{"compound": "silicon–tin neutral-atom pair in isolation", "system": "lowest electronic state found, relative to the separated-atom limit", "method": "scalar-relativistic LDA", "remark": "not checked against measurements", "interaction energy at a separation of 2.2 Å [eV]": -3.197}
{"compound": "rhodium–tungsten neutral-atom pair in isolation", "system": "lowest electronic state found, relative to the separated-atom limit", "method": "scalar-relativistic CCSD(T)", "remark": "not checked against measurements; lacks spin-orbit coupling, which matters here", "interaction energy at a separation of 1.8 Å [eV]": -1.888}
{"compound": "an isolated pair of neutral Fe and As atoms", "system": "lowest electronic state found, relative to the separate atoms", "method": "scalar-relativistic ωB97M-V", "remark": "not checked against measurements", "interaction energy at a separation of 0.25 Å [eV]": 8972.7, "interaction energy at a separation of 0.3 Å [eV]": 5855.2, "interaction energy at a separation of 0.35 Å [eV]": 4012.6, "interaction energy at a separation of 0.4 Å [eV]": 2706.2, "interaction energy at a separation of 0.45 Å [eV]": 1878.5, "interaction energy at a separation of 0.5 Å [eV]": 1347.3}
{"compound": "zinc–niobium neutral-atom pair in isolation", "system": "lowest electronic state found, relative to the separated-atom limit", "method": "scalar-relativistic r²SCAN", "remark": "not checked against measurements", "interaction energy at a separation of 0.3 Å [eV]": 7895.5, "interaction energy at a separation of 0.35 Å [eV]": 5312.8, "interaction energy at a separation of 0.4 Å [eV]": 3688.7, "interaction energy at a separation of 0.45 Å [eV]": 2627.7, "interaction energy at a separation of 0.5 Å [eV]": 1931.2, "interaction energy at a separation of 0.6 Å [eV]": 1051.5}